DFT results

Y$_3$Zn$_2$Si (space group P4/mmm, No. 123) by PBEsol => compression modulus 72 GPa
Ga$_4$P$_2$AsSb (space group Pmm2, No. 25) by HISS => compression modulus 81 GPa
SnGe$_2$Te$_6$ (space group C2/c, No. 15) by PBEsol => compression modulus 17 GPa
NbV$_7$Ru$_4$ (space group Cm, No. 8) by PBEsol => compression modulus 250 GPa
Hf2BiN (space group P63/mmc) by HSE06 => compression modulus 152 GPa
CsK$_2$YNb$_2$O$_8$ (space group P$\bar{3}$m1, No. 164) by PBEsol => compression modulus 44 GPa
GaAl2AsBi2 (space group P3m1) by PET-OMat-S (machine-learned potential) => compression modulus 42 GPa
Sr6SeSTe4 (space group C2/m, #12) by PBEsol => compression modulus 39 GPa
PdPt$_3$S$_4$ (space group Fmmm, No. 69) by PBEsol => compression modulus 140 GPa
Mg$_5$S$_2$Se$_2$Te (space group R3m, No. 160) by PET-MAD-S 1.6 (machine-learned potential) => compression modulus 48 GPa
In$_4$AlPSb$_4$ (space group R3m, No. 160) by PET-MAD-S 1.6 (machine-learned potential) => compression modulus 48 GPa
Nb2WMo4 (space group R3m) by SevenNet-l3i5 (machine-learned potential) => compression modulus 245 GPa
Sn$_2$Zn$_2$Se$_3$Te (space group C2, No. 5) by MACE-MPA-0 (machine-learned potential) (remark: doubtful: it relaxed to a cell whose proportions differ from the given one's by over 8%) => compression modulus 19 GPa
Zr2Si2SeS (space group P4mm) by PBEsol => compression modulus 118 GPa
HfCuGa (space group P$\bar{6}$m2, No. 187) by PBEsol => compression modulus 141 GPa
La$_2$PtGa (space group Amm2, No. 38) by SevenNet-l3i5 (machine-learned potential) => compression modulus 61 GPa